Calculated properties

1. Fe2BiGdO6 (R3, rhombohedral): DFT (r2SCAN) formation energy -2.1 eV per atom
2. V4CaO11 (C2/m, monoclinic), (100) face: DFT (r2SCAN) ionization energy 8.7 eV
3. TaNi2La3O9 (P21/c, monoclinic): r²SCAN+U B0 157 GPa
4. Ir2Al3 (I4/mmm): DFT (r2SCAN) formation energy -0.8 eV per atom
5. Al2Cu2Te3Se (C2, monoclinic): Boltzmann equation in r²SCAN+rVV10 relative coherence contribution to the lattice thermal conductivity at 300 K (BTE, r2SCAN) 0.78 %, anisotropy factor κ_lat(max)/κ_lat(min) at T = 300 K from the BTE with the r2SCAN meta-GGA 1.09, lowest directional κL at 300 K (r2SCAN, phonon BTE) 8.02 W/m·K, r2SCAN BTE mode-averaged phonon linewidth normalized by frequency at 300 K 1.31 %, average κ_lat (r2SCAN+vdW, 300 K) 8.4 W/m·K
6. MgSeO4 (Cmcm, orthorhombic): a calculation of effective masses (r²SCAN on HSE06's structure, without spin-orbit coupling) conduction-band density of states effective mass 0.52 m_e, hole density-of-states effective mass 3.19 m_e, mean hole effective mass mh* 2.51 m_e, minimum energy separation to the next conduction band for states near the CBM 1.33 eV, smallest principal value of the conduction-band effective mass tensor 0.40 m_e, electron effective mass in the heaviest direction 0.63 m_e
7. Al3Ga2SeI8Br (P1, triclinic): DFT (r2SCAN) net magnetic moment μ 0.0 μ_B/atom
8. Dy3CsSe5 (Pnma, orthorhombic): r²SCAN+rVV10 volumetric mass density 6.10 g/cm^3, energy relative to the most stable decomposition products 34 meV per atom
9. CdMgGeO4 (Pnma, orthorhombic): hybrid DFT (HSE06) theoretical energy band gap 3.8 eV
10. baddeleyite-type TiO2 (P21/c): hybrid DFT (HSE06) (remark: without LO-TO splitting) highest optical phonon frequency at Γ 813 1/cm; vs lab value: TiO2 (rutile, P42/mnm): highest zone-centre phonon 826 cm⁻¹ (single crystal, B2g mode)
11. Ca2Sr3Ge2N6 (C2/m, monoclinic): hybrid DFT (HSE06) theoretical energy band gap 3.1 eV
12. chalcopyrite SnZnP2 (I-42d, tetragonal): hybrid DFT (HSE06) assured Nv*K* for electrons (HSE06) 0.9, assured HSE06 electron DOS effective mass 0.11 m_e, minimum vertical separation between the two lowest conduction bands near the CBM (HSE06, up to 5 eV) 0.25 eV, larger of the average electron and hole effective masses in HSE06 0.49 m_e